crystal & case & method & remark & quadrupole coupling C_Q of ⁷¹Ga [MHz] & field-gradient asymmetry η \\
\hline
reduced-density amorphous InGaZnO$_{4}$ (ρ = 4.75 g cm⁻³) & Ga atom (bonded to 4 O; 3.26 Å from the defect) at an O vacancy holding one H (charge -1; as H on metal; the missing O was bonded to 2 In and 1 Ga; nearest metals Ga at 1.6 Å, In at 2.3 Å, Ga at 3.3 Å, In at 3.6 Å and In at 3.7 Å) & r²SCAN & such values missed their lab check; a learned potential made the glass; metals trap two of the electrons, and in HSE06 such forms are almost never as stable as charge +1 & 13.9 & 0.43 \\